r²SCAN+rVV10+SOC gives Zn substituting for Hf in free-standing monolayer 1T-HfS2 (remark: one charge is never the lowest in HSE06 (negative U); such values missed their lab check) a (2+/+) charge transition level above the VBM of 0.10 eV, a (2+/+) charge transition level below the CBM of 1.46 eV, an ε(+2/+1) − E_vac of -6.54 eV, a (+/0) charge transition level above the VBM of -0.25 eV, a (+/0) charge transition level below the CBM of 1.82 eV and an ε(+1/0) − E_vac of -6.89 eV.
DD-RSH-CAM predicts that a Na-on-Al substitution (Na_{Al}) in ordered In0.125Al0.875N (space group Cm) (an ordered alloy, on the 2a site with 4 N neighbours at a mean 1.91 Å) (remark: a charge may not be stable) has a (4+/+) charge transition level above the VBM of 0.20 eV and a (4+/+) charge transition level below the CBM of 5.01 eV.
HSE06 hybrid DFT predicts that a Na-on-Si substitution (Na_{Si}) in 3C-silicon carbide (space group F-43m) has a (+/0) charge transition level above the VBM of 0.45 eV and a (+/0) charge transition level below the CBM of 1.78 eV.
HISS gives a defect pair of a S-on-O substitution and a vacancy on the O sublattice (S_{O}–V_{O}) in monoclinic gallium oxide (on the O site with 3 Ga neighbours at a mean 1.91 Å and the O site with 3 Ga neighbours at a mean 1.91 Å, net spin 1 μB at charge +1 and 0 μB at charge 0, in a metastable form at charge 0) (remark: one charge is never the lowest (negative U); this method missed its lab check) a (+/0) charge transition level above the VBM of 3.68 eV and a (+/0) charge transition level below the CBM of 1.71 eV.
DD-r²SCAN predicts that a Zn-on-Ti substitution (Zn_{Ti}) in anatase (titanium dioxide) (net spin 1 μB at charge -1 and 0 μB at charge -2) (remark: one charge is never the lowest (negative U)) has a (-/2-) charge transition level above the VBM of 1.23 eV and a (-/2-) charge transition level below the CBM of 2.74 eV.
r2SCAN meta-GGA predicts that a defect pair of a vacancy on the Hf sublattice and H at an interstitial site (V_{Hf}–H_{i}) in m-hafnium oxide (net spin 1 μB at charge 0 and 0 μB at charge -1) (remark: this method missed its lab check) has a (0/-) charge transition level above the VBM of 0.96 eV and a (0/-) charge transition level below the CBM of 3.62 eV.
HSE06 hybrid DFT predicts that a vacancy on the As sublattice (V_{As}) in c-boron arsenide (net spin 0 μB at charge +1 and 1 μB at charge 0) (remark: the same atoms are lower as another defect) has a (+/0) charge transition level above the VBM of 0.86 eV and a (+/0) charge transition level below the CBM of 0.96 eV.
rev-vdW-DF2 predicts that a single Al atom adsorbed on the Se side of free-standing 2H Janus WSSe monolayer (remark: such values missed their lab check) has a (+/0) charge transition level above the VBM of 1.11 eV, a (+/0) charge transition level below the CBM of 0.63 eV, an ε(+1/0) − E_vac of -4.53 eV, a (0/-) charge transition level above the VBM of 1.93 eV, a (0/-) charge transition level below the CBM of -0.19 eV and an ε(0/-1) − E_vac of -3.71 eV.
DD-r²SCAN gives a defect pair of a F-on-O substitution and a N-on-O substitution (F_{O}–N_{O}) in bixbyite scandium oxide (in its lowest form at each charge) (remark: its two charges lie on unlike sites or axes; not checked against measurements) a (+/0) charge transition level above the VBM of 2.60 eV, a pressure derivative of the (+1/0) level position above the valence-band maximum of -1 meV/GPa and a pressure coefficient of the energy separation from the (+1/0) level up to the CBM of 9 meV/GPa.
G₀W₀@r²SCAN + r²SCAN relaxation energies predicts that Au at an interstitial site (Au_{i}) in cubic boron phosphide (remark: a lower state may be missing; not converged with the cell's size; spin-orbit coupling matters here, and is left out; less sure for a partly filled d or f shell; not checked against measurements) has a (0/-) charge transition level above the VBM of 1.84 eV.
rev-vdW-DF2 gives (NH2)_Te in free-standing monolayer 2H-MoTe2 (remark: the same atoms are lower as another defect; such values missed their lab check) a (0/-) charge transition level above the VBM of 1.28 eV, a (0/-) charge transition level below the CBM of -0.18 eV, an ε(0/-1) − E_vac of -3.80 eV, a (-/2-) charge transition level above the VBM of 1.82 eV, a (-/2-) charge transition level below the CBM of -0.71 eV and an ε(-1/-2) − E_vac of -3.26 eV.
dielectric-dependent range-separated hybrid r²SCAN predicts that a single Ni atom adsorbed on the S side of free-standing 2H Janus MoSSe monolayer (remark: such values missed their lab check) has a (+/0) charge transition level above the VBM of 0.75 eV, a (+/0) charge transition level below the CBM of 1.84 eV and an ε(+1/0) − E_vac of -5.58 eV.
r²SCAN with HSE06 band edges predicts that Se on O's site in HfZrO4 (space group P21) (an ordered alloy, on the 2a site with 2 Zr + 1 Hf + 1 O neighbours at a mean 2.21 Å) (remark: the host's gap may be too narrow) has a (2+/0) charge transition level above the VBM of 2.02 eV and a (2+/0) charge transition level below the CBM of 3.69 eV.
G₀W₀@r²SCAN + r²SCAN+rVV10 relaxation energies predicts that N at an interstitial site (N_{i}) in rhombohedral bismuth telluride (remark: a lower state may be missing; spin-orbit coupling matters here, and is left out; not converged with the cell's size; not checked against measurements) has a (0/-) charge transition level above the VBM of 0.01 eV.
DD-r²SCAN predicts that P on N's site next to interstitial Ga in wurtzite GaN (space group P63mc) (net spin 0 μB at charge +3 and 1 μB at charge +2, in a metastable form at charge +3) (remark: one charge is never the lowest (negative U)) has a (3+/2+) charge transition level above the VBM of 2.03 eV and a (3+/2+) charge transition level below the CBM of 1.66 eV.
HSE06 hybrid DFT predicts that a defect pair of a C-on-O substitution and K at an interstitial site (C_{O}–K_{i}) in α-quartz silica (space group P3221) (net spin 1 μB at charge +2 and 2 μB at charge +1, in a metastable form at charge +1) (remark: it has rearranged away from the named sites) has a (2+/+) charge transition level above the VBM of 1.76 eV and a (2+/+) charge transition level below the CBM of 6.06 eV.